Calculated properties

| compound | space group | case | theory | remark | result |
|---|---|---|---|---|---|
| RbMg2AsSe | I-4m2 | -1.5% biaxial strain in the (001) plane, other dimensions held | PBEsol+D3 | without LO-TO splitting | highest zone-center phonon 332 cm-1 |
| orthorhombic HfSnO4 | Cmmm | biaxially strained by -1% in the (001) plane | DFT-PBEsol | - | theoretical smallest direct gap 2.387 eV |
| cubic Ba2SnTiO6 | Fm-3m | biaxially strained by -1% in the (001) plane | DFT-PBE | - | energy relative to the unstrained cell 2.794 meV/atom; mean in-plane stress, positive in tension -3.050 GPa |
| monoclinic Pb5Se3Te2 | C2/m | biaxially strained by -0.8% in the (0001) plane | PET-OMat-S (machine-learned potential) | - | energy relative to the unstrained cell 0.701 meV/atom; mean in-plane stress, positive in tension -0.426 GPa |
| NaZnBO3 | C2/c | - | DFT-PBEsol | - | formation energy -1.94 eV/atom |
| tetragonal MgAg5Cd4 | P4/mmm | biaxially strained by -2% in the (110) plane | PET-OMAD-S (machine-learned potential) | - | energy relative to the unstrained cell 7.631 meV/atom; mean in-plane stress, positive in tension -3.593 GPa |
| hexagonal InGaO3 | - | - | MACE-MPA-0+D3(BJ) (machine-learned potential) | without LO-TO splitting | highest zone-center phonon 632 cm-1 |
| orthorhombic TlInPAs | Pmm2 | - | DFT-PBE | doubtful | shear modulus (Hill average) 23.76 GPa; Young's modulus (Hill average) 60.99 GPa; Poisson's ratio (Hill average) 0.283; longitudinal speed of sound in a polycrystal 3.603 km/s; transverse speed of sound in a polycrystal 1.981 km/s; elastic Debye temperature 213.6 K |